Calculated properties

| Formula | Symmetry | experiment | Method | Remark | Formation energy [eV/atom] |
|---|---|---|---|---|---|
| cementite (Fe3C) | Pnma | formation enthalpy = 25.1 kJ/mol (298 K) | LDA | doubtful: it includes the strain energy of another functional's geometry | 0.0 |
| Cu1 Li1 O2 | P3m1 | - | PBEsol | - | -1.0 |
| Cr1 N5 Ti3 Zr1 | I4mm | - | LDA | doubtful: it includes the strain energy of another functional's geometry | -2.1 |
| BAlN2 | Cm | - | SevenNet-0 (machine-learned potential) | - | -1.0 |